DFT results

Calculations on tetragonal ordered SnTaTe0.25Se0.75 [I4mm] with rVV10 yield a ΔH_f of 0.02 eV/atom.
Calculations on monoclinic Ba3Cu4Sb4 [C2/m] with MACE-MPA-0 (machine-learned potential) yield a ΔH_f of -0.57 eV/atom.
Calculations on In5Ga3As8 [C2/m] with HSE06 yield a ΔH_f of -0.05 eV/atom.
With PBEsol, we obtain for Mg2Pt9Ni [P4/mmm] a ΔH_f of -0.41 eV/atom.
With PBEsol, we obtain for orthorhombic Cu2S4TiZn [Pmn21] a ΔH_f of -0.76 eV/atom.
With MACE-MPA-0 (machine-learned potential), we obtain for KLaSn2O6 [P4/mmm] a ΔH_f of -2.27 eV/atom.
With SevenNet-0+D3(BJ) (machine-learned potential), we obtain for triclinic C2H14F4O5TeZr [P-1] a ΔH_f of -1.29 eV/atom.
Calculations on orthorhombic MnNi2 [Immm] with LDA (remark: not the ground state; doubtful: it includes the strain energy of another functional's geometry) yield a ΔH_f of 0.02 eV/atom.
Calculations on trigonal Fe7Mn3 [P3m1] with MACE-MPA-0 (machine-learned potential) yield a ΔH_f of 0.04 eV/atom.
Calculations on Ca3Ag3SbP2 [P-6] with MS2 yield a ΔH_f of -0.71 eV/atom.
Calculations on monoclinic platinum diselenide [P21/c] with vdW-DF2 (remark: doubtful: it includes the strain energy of another functional's geometry) yield a ΔH_f of -0.06 eV/atom.
Calculations on Ta2PtNiCu2Al2 [P-4m2] with BEEF-vdW yield a ΔH_f of -0.31 eV/atom.
With r2SCAN-L, we obtain for hexagonal CrMnP2 [P63/mmc] (remark: doubtful) a ΔH_f of -0.46 eV/atom.
With SevenNet-l3i5 (machine-learned potential), we obtain for rhombohedral InS2Sc [R3m] a ΔH_f of -1.30 eV/atom.
Calculations on rhombohedral ordered BiSbSe1.5Te1.5 [R3m] (ordering with R3m symmetry, 0% of pairs unlike) with rev-vdW-DF2 yield a ΔH_f of -0.25 eV/atom.
With RPA@r2SCAN, we obtain for PbGeSeO6 [P312] a ΔH_f of -1.25 eV/atom.